Computed values

- Co6 Sc4 Ta1 Ti1 (No. 139): GGA-PBEsol net spin moment 0.21 μ_B/atom
- Ti2Mn2Pt2AlGe (P-4m2): HSE net spin moment 0.12 μ_B/atom
- CrAl2Mo2C5 (R3m): SCAN+rVV10 net spin moment 0.13 μ_B/atom
- Ni2 O6 Sr1 (No. 162): HSE12 net spin moment 0.22 μ_B/atom
- Co7 Ni3 (No. 12): r²SCAN net spin moment 1.48 μ_B/atom
- Cu1 Ni3 (No. 139): GGA-PBEsol net spin moment 0.37 μ_B/atom
- La2NiSe4 (Fmmm): HSE net spin moment 0.00 μ_B/atom
- LaCo2 (Fd-3m), spins ferromagnetic: r²SCAN (remark: doubtful) net spin moment 0.51 μ_B/atom